DFT results

CuAsSe (No. 60), (001) slab by r²SCAN → surface energy 0.39 J m-2
ScTi₂Mo₂Ru₂ (No. 166), (0001) slab by r²SCAN → surface energy 2.43 J m-2
Rh₅Bi₈ (No. 2), (111) slab by r2SCAN+rVV10 → surface energy 0.81 J m-2
MgNi₇Ti₄O₁₆ (No. 166), (101̄1) slab by r²SCAN → surface energy 1.72 J m-2
NiPd2Ag2Al2 (I4/mmm), (001) surface, no spin by r²SCAN → surface energy 0.99 J m-2
IrPO₄ (No. 63), (221) slab by r²SCAN → surface energy 1.60 J m-2
In8AlAs9 (I-4m2), (332) surface by r2SCAN+rVV10 → surface energy 0.72 J m-2
Föppl-structure Li₂O₂, (101̄0) slab by r²SCAN → surface energy 0.71 J m-2
Zr₃Se (No. 86), (110) slab by r²SCAN → surface energy 1.43 J m-2
ordered Sn₀.₅Ge₀.₅Te (No. 160), (112̄0) slab by r2SCAN+rVV10 → surface energy 0.42 J m-2
Y₅Ni₁₀Al₂ (No. 8), (311̄) slab, spin polarisation off by r²SCAN → surface energy 1.64 J m-2
Tl₂HfO₃ (No. 4), (101̄) slab by r2SCAN+rVV10 → surface energy 0.47 J m-2
Cd₂SiAs₂Br₂ (No. 122), (110) slab by r2SCAN+rVV10 (remark: perhaps lowered by a distortion) → surface energy 0.48 J m-2
ScW2Mo (P3m1), (01-11) surface by r²SCAN → surface energy 2.66 J m-2
Sm3ReO8 (P21/c), (10-1) surface by r²SCAN → surface energy 0.99 J m-2
Sc6Ta2C7 (Fm-3m), (110) surface by LDA → surface energy 2.21 J m-2
HgCd₂Te₂Se (No. 36), (110) slab by r2SCAN+rVV10 → surface energy 0.29 J m-2
BiCuOTe (P4/nmm), (103) surface by r²SCAN → surface energy 0.44 J m-2
ZnSi₂CN₂ (No. 186), (101̄0) slab by r2SCAN+rVV10 → surface energy 2.23 J m-2
GaAlSe3 (C2/m), (100) surface by r2SCAN+rVV10 → surface energy 0.14 J m-2
NaY₂S₃ (No. 164), (011̄3) slab by PBEsol → surface energy 0.60 J m-2
Cs₂BaSiO₄ (No. 12), (111̄) slab by r²SCAN → surface energy 0.38 J m-2
Ba₃Si₂Te₆ (No. 167), (011̄5) slab by r²SCAN → surface energy 0.30 J m-2
Cu₂AuTaTe₄ (No. 111), (001) slab by r2SCAN+rVV10 (remark: may be polar) → surface energy 0.62 J m-2
AgScHfSe₄ (No. 6), (001) slab by r²SCAN → surface energy 0.29 J m-2
Sr₂Mg₂Sb₂Te (No. 166), (011̄8) slab by r2SCAN+rVV10 → surface energy 0.65 J m-2
ThTaN3 (Pm-3m), (110) surface by r²SCAN → surface energy 0.55 J m-2
Hf₂N (No. 164), (011̄2) slab by r²SCAN → surface energy 2.22 J m-2
K₃Na₂Ag₃Sn₄O₁₂ (No. 12), (101) slab by r²SCAN → surface energy 0.65 J m-2
K₃Ti₈O₈N₄ (No. 164), (0001) slab by r²SCAN → surface energy 0.36 J m-2
BeGeP2 (I-42d), (101) surface by r²SCAN → surface energy 1.16 J m-2
chalcopyrite BeSiN₂, (102) slab by r²SCAN → surface energy 2.85 J m-2